Formula  System  Theory  Remark  Mean Cl-Si ICOHP (added Cl bonded to 1 Si) [eV]  Mean Cl-Si bond order ICOBI (added Cl bonded to 1 Si)
4H-SiC(11-20) dosed from the pristine state to 0.9 adsorbed HCl per nm²  lateral cell area of 1.07 nm²  r2SCAN+rVV10  from a provisional projection  -7.46  0.87